[rev-vdW-DF2//r2SCAN+rVV10] α-cristobalite SiO2(101) with 4.9 single silanols per nm², reaction O-SiH2(NHtBu)* + NH3 → O-SiH2(NH2)* + tBuNH2 (co-reactant's ligand exchange; following O-H* + SiH2(NHtBu)2 → O-SiH2(NHtBu)* + tBuNH2; the grafted Si is bonded to one O of the surface), 1.63 nm² cell (remark: r2SCAN+rVV10 missed its lab check on barriers; a higher saddle may lie on the way; a lower path may exist; the by-product is still bonded): Ea,rev (from adsorbed products) = 0.17 eV
[rev-vdW-DF2//r2SCAN+rVV10] Si(111), with one H on each top Si atom, etch step Cl(g) → Cl (on the site's own Si), with the surface's Si-Si (the named bond) parted (the first reaction of Cl• near the Si-Si back bond of (*Si)2SiCl2; once the site has reacted with 1 HCl), 1.15 nm² cell (remark: r2SCAN+rVV10 missed its lab check on barriers; a barrierless path may exist; another bond may react more easily; its electronic state is in doubt; semilocal DFT tends to lower or remove radicals' barriers; the etchant has already bound at the start; the path was followed in a higher electronic state; the saddle covers only part of the step; the saddle may be that of another motion): activation energy of the reverse reaction = 0.43 eV
[rev-vdW-DF2//r2SCAN+rVV10] Si0.5Ge0.5(100)-(2×1), with one F on each dimer atom, etch step (*Ge)SiF3 + HF(g) → *GeH + SiF4(g) (HF breaking the last Si-Ge back bond; once the site has reacted with 2 F2), at a site where one Si atom starts bonded to F at 1.56, F at 1.59, F at 1.59, Ge at 2.36 Å, 1.22 nm² cell (remark: r2SCAN+rVV10 missed its lab check on barriers; a higher saddle may lie on the way; one random arrangement of the alloy; other bonds change too; the saddle covers only a later part of the step; the saddle covers only part of the step): reverse activation barrier relative to the adsorbed products = 1.74 eV